Computed values

Calculations on tetragonal Ba2CuTeO6 in I4/mmm, #139 with r²SCAN+rVV10 yield a N(E) within ~0.2 eV of EF of 0.062 states/eV per atom, a spin polarisation near the Fermi level of -99.99 % and a largest local magnetic moment (spin contribution) of 0.681 μB. With DFT-PBE, we obtain for a two-dimensional crystal of HfZrSe2Te2 (biaxially strained in plane by +1.5%) (remark: doubtful) a N(E) within ~0.2 eV of EF of 0.168 states/eV per atom. With DFT-PBE, we obtain for BaTi2HfO6 in R32 (at 6 GPa) a N(E) within ~0.2 eV of EF of 0.406 states/eV per atom, a spin polarisation near the Fermi level of 37.44 % and a largest local magnetic moment (spin contribution) of 0.489 μB. With DFT (LDA), we obtain for orthorhombic ordered Pt2Si0.5Ge2.5 in Imm2, #44 a N(E) within ~0.2 eV of EF of 0.466 states/eV per atom. Calculations on LiNbO3-type MnSnO3 (P = 2.5 GPa) with DFT-PBE (remark: doubtful) yield a N(E) within ~0.2 eV of EF of 0.084 states/eV per atom and a spin polarisation near the Fermi level of 79.03 %. Calculations on trigonal CuGaO2 in P3m1, #156 with RPBE yield a N(E) within ~0.2 eV of EF of 0.398 states/eV per atom, a mean Fermi speed of 1.383 10⁵ m/s, a spin polarisation near the Fermi level of -24.27 % and a largest local magnetic moment (spin contribution) of 0.121 μB. Calculations on cubic ZrC in Fm-3m, #225 (lattice parameters set to NbC values) with DFT-PBE yield a N(E) within ~0.2 eV of EF of 0.136 states/eV per atom. Calculations on orthorhombic FeZn3C4 in Immm, #71 (P = 4 GPa) with DFT-PBEsol yield a N(E) within ~0.2 eV of EF of 0.287 states/eV per atom. With DFT-r2SCAN, we obtain for tetragonal RuPd in P4/mmm, #123 a N(E) within ~0.2 eV of EF of 1.429 states/eV per atom and a mean Fermi speed of 4.192 10⁵ m/s. Calculations on trigonal TiCrN2 in P3m1, #156 (uniaxial [0001] strain of +1.5%, laterally clamped) with DFT-PBE yield a N(E) within ~0.2 eV of EF of 0.666 states/eV per atom, a mean Fermi speed of 3.308 10⁵ m/s, a spin polarisation near the Fermi level of -17.17 %, a largest local magnetic moment (spin contribution) of 2.176 μB, an elastic strain energy of 1.497 meV atom⁻¹ and a tension-positive uniaxial stress of 3.121 GPa. With DFT-PBE, we obtain for rhombohedral Pd3In2 in R-3m, #166 a N(E) within ~0.2 eV of EF of 0.412 states/eV per atom, a polarization-averaged intraband plasma energy of 6.782 eV, a free-carrier plasma energy in the ab plane of 6.873 eV, an intraband plasma energy for polarisation parallel to the c axis of 6.597 eV, a (ρλ)_avg over directions of 9.420 10⁻¹⁶ Ω m² and a (ρλ)_ab of 9.103 10⁻¹⁶ Ω m². Calculations on cubic perovskite CaMoO3 with DFT-PBEsol yield a N(E) within ~0.2 eV of EF of 0.348 states/eV per atom. Calculations on tetragonal Ni2Al5 in I4/mmm, #139 (uniaxial [110] strain of +2.4%, laterally clamped) with r²SCAN+rVV10 yield a N(E) within ~0.2 eV of EF of 0.302 states/eV per atom. With TPSS, we obtain for cubic Mg in Im-3m, #229 a N(E) within ~0.2 eV of EF of 0.417 states/eV per atom. With DFT-PBEsol, we obtain for monoclinic Fe5Ni in C2/m, #12 (uniaxial [010] strain of +2.4%, laterally clamped) a N(E) within ~0.2 eV of EF of 0.983 states/eV per atom, a spin polarisation near the Fermi level of -39.91 %, a largest local magnetic moment (spin contribution) of 2.529 μB and a tension-positive uniaxial stress of 4.874 GPa. Calculations on cubic LiAg2Ge in Fm-3m, #225 with DFT-PBE yield a N(E) within ~0.2 eV of EF of 0.254 states/eV per atom and a mean Fermi speed of 9.869 10⁵ m/s. Calculations on tetragonal FeCo2CSn in P4/mmm, #123 with DFT-PBE (remark: doubtful) yield a N(E) within ~0.2 eV of EF of 0.630 states/eV per atom. Calculations on Sc4YN5 in I4/mmm (+0.5% uniaxial strain along [001]) with DFT-PBEsol yield a N(E) within ~0.2 eV of EF of 0.029 states/eV per atom, an elastic strain energy of 0.298 meV atom⁻¹ and a tension-positive uniaxial stress of 1.766 GPa. With DFT-PBEsol, we obtain for orthorhombic Ag5CuSn2 in Pmm2, #25 (uniaxial [100] strain of -4.5%, laterally clamped) a N(E) within ~0.2 eV of EF of 0.282 states/eV per atom and a tension-positive uniaxial stress of -8.121 GPa. With r²SCAN+rVV10, we obtain for orthorhombic Cr2OTeI2 in Pmm2, #25 a N(E) within ~0.2 eV of EF of 0.457 states/eV per atom, a spin polarisation near the Fermi level of 84.28 % and a largest local magnetic moment (spin contribution) of 3.536 μB. Calculations on SrTaP2Cl in Ima2 with LAK yield a N(E) within ~0.2 eV of EF of 0.161 states/eV per atom. With r²SCAN+D4, we obtain for Ga5Te3S2 in I4/mmm (at 4 GPa) a N(E) within ~0.2 eV of EF of 0.316 states/eV per atom. With DFT-PBEsol, we obtain for Zr4CN3 in Pm-3m (-4.5% biaxial strain in the (001) plane) a N(E) within ~0.2 eV of EF of 0.266 states/eV per atom and a mean in-plane stress σ∥ (positive = tensile) of -37.81 GPa. With DFT-PBEsol, we obtain for hexagonal Cr3Te2Se in P-6m2, #187 a N(E) within ~0.2 eV of EF of 0.456 states/eV per atom, a spin polarisation near the Fermi level of 58.89 % and a largest local magnetic moment (spin contribution) of 3.801 μB.